DFT results

Calculations on cubic BaCl₂ (-0.75% uniaxial deformation along [001]) with GGA-PBE yield a lowest optical-branch frequency at the BZ center (negative for an imaginary mode) of 116.0 1/cm, an ε∞ (isotropic average) of 2.897, a static refractive index n(0) averaged over directions of 1.702 and a double refraction (ne − no) of -0.003. When unstrained BaCl2 (α, Pnma) is measured, the refractive index is 1.736.
Calculations on ordered Cd₀.₂₅Hg₀.₇₅S₀.₂₅Te₀.₇₅ in Pmm2 with Stillinger-Weber (force field) (remark: without LO-TO splitting) yield a highest optical phonon frequency at Γ of 326 1/cm.